DFT results

formula & system & functional & remark & IP (bulk VBM, P⁺ surface) [eV] \\
\hline
a free-standing (101) film of 8 cation layers cut from polar orthorhombic (Pca21) HfO2 & polar axis c, with 1 × (O added as a peroxide) on each face per 36 Å² cell & HSE06 on r2SCAN+rVV10 geometries & this method missed its lab check; it may have no barrier to the lower form; only metastable; the k-mesh can miss a band edge & 6.82 \\